Calculated properties

Q: What does DFT-r2SCAN give for F incorporated on the S sublattice paired with the H interstitial in 2H-MoS2 (P63/mmc, No. 194) (2H polytype, lattice fixed to experiment, defect charge -1, point group Cs)?
A: The mean distance from H to 2 Mo neighbours (for the defect's H) is 1.841 Å, the bond length F-H (at the defect) is 1.867 Å and the net spin moment is 1 μB.